Simulation summary

PBEsol run on tetragonal potassium bifluoride, potassium-site rubidium, on 1 of 8 sublattice sites finished: ΔE_sub = 0.09 eV
PBEsol run on Pt2Si (space group I4/mmm), Ga substituting for Si, 1 in 8 finished: ΔE_sub = 0.72 eV
MACE-MPA-0 (machine-learned potential) run on MgHgSe₂ (space group P6₃mc), Te_Se center (next to 1 Hg and 3 Mg), substituted fraction x = 1/16 finished: ΔE_sub = 0.54 eV
MS2 run on C15 YIr2 (space group Fd-3m), Hf substituting for Y, 1 in 8 (remark: doubtful: it includes the strain energy of another functional's geometry) finished: ΔE_sub = 0.50 eV
PBE run on HfNb2CN2 (space group P-3m1), Ta substituting for Hf, 1 in 4 (remark: doubtful: it includes the strain energy of another functional's geometry) finished: ΔE_sub = 1.71 eV
PET-OMAD-S (machine-learned potential) run on Cd4SSeTe2 (space group R3m), Ag substituting for Cd (next to 3 Se and 1 Te), 1 in 16 finished: ΔE_sub = 1.22 eV
LDA run on SnZnAs₂ (space group R3m), C_As center (next to 1 Sn and 3 Zn), substituted fraction x = 1/14 (remark: doubtful: it includes the strain energy of another functional's geometry) finished: ΔE_sub = 2.86 eV
SevenNet-0 (machine-learned potential) run on AlTaHfC (space group P-3m1), N_C center (next to 6 Ta), substituted fraction x = 1/8 finished: ΔE_sub = -0.71 eV